DFT results

Ta4GeC2P (P-6m2) by r2SCAN meta-GGA → occupation n_2p per C atom 3.3, carbon 2p band centre (filled states only, Fermi level at zero) -5.28 eV, occupation n_3p per P atom 3.7, phosphorus 3p band centre (filled states only, Fermi level at zero) -4.71 eV
NaGdCl4 (P-1) by r²SCAN+rVV10 → density-of-states mass of conduction electrons 41 m0, effective DOS N_c (T = 300 K) 6.5e+21 cm⁻³, energy offset of the next same-spin conduction band 0.02 eV, m_h* 5.2 m0, hole density-of-states effective mass 6.0 m0, effective DOS N_v (T = 300 K) 3.7e+20 cm⁻³
Cs2NaLi2I5 (C2/m) by r²SCAN+rVV10 → calculated SOC-corrected minimum direct gap 4.31 eV
Hf4ZnGa11 (P4mm) by r2SCAN meta-GGA → Bader volume averaged over Hf sites 14.8 Å^3, Bader volume averaged over Zn sites 15.2 Å^3, Bader volume averaged over Ga sites 17.4 Å^3